Calculated properties

| Crystal | Case | Functional | Remark | Nuclear quadrupole coupling constant C_Q of ¹⁷O [MHz] |
|---|---|---|---|---|
| low-density non-crystalline InGaZnO4 (mass density 4.75 g/cm³) | O atom (bonded to 1 In and 2 Ga; 3.52 Å from the defect) at interstitial H (charge -1; as H on metal; nearest metals Ga at 1.5 Å and In at 3.3 Å) | HSE06 on r2SCAN geometries | such values missed their lab check; a learned potential made the glass; usually not the lowest form at this charge | 5.59 |
| amorphous multicomponent oxide with In, Ga and Zn cations in a mole ratio of 2:1:1 | O atom (bonded to 1 In, 1 Ga and 1 Zn; 3.32 Å from the defect) at interstitial H (charge -1; as H on metal; nearest metals Zn at 1.7 Å, In at 2.0 Å, Ga at 2.7 Å, In at 3.2 Å and In at 3.3 Å) | LAK on r2SCAN geometries | such values missed their lab check; a learned potential made the glass; usually not the lowest form at this charge | 4.51 |
| amorphous ternary oxide containing indium and gallium in a mole ratio of 3 to 1 | O atom (bonded to 3 In and 1 Ga; to 2 In and 1 Ga without the defect; 3.99 Å from the defect) at interstitial H (charge -1; as H on metal; nearest metals In at 1.8 Å, In at 1.9 Å, Ga at 2.8 Å, Ga at 3.2 Å and In at 3.5 Å) | HSE06 on r2SCAN geometries | such values missed their lab check; a learned potential made the glass; usually not the lowest form at this charge; the sign means little, as η is near 1 | -2.63 |